{"compound": "(101) surface of α-cristobalite SiO₂ with 4.9 Q³ silanols/nm²", "system": "band of the O-H stretch of OH bonded to Hf (the lower in wavenumber of 2 such; one mode per cell) at the reacting site after the step Hf-O-H* + SiH3(NiPr2) → Hf-O-SiH3* + HNiPr2 (earlier: HfCl4 binds at O-H and loses Cl as HCl, then H2O replaces the grafted group's Cl with OH, releasing HCl (three times)), cell area 1.6 nm²", "method": "DFT (PBEsol)", "remark": "the product may have lower forms", "bond length averaged over the stretching bonds [Å]": 0.972}